DFT results

We ran LDA on In6TeSe2S3 [#8] (-1.2% uniaxial strain along [100]) and found that its calculated smallest direct gap is 0.271 eV. When Sr3HfVO7 [#107] is calculated with GGA-PBEsol, the calculated band gap is 0.00 eV.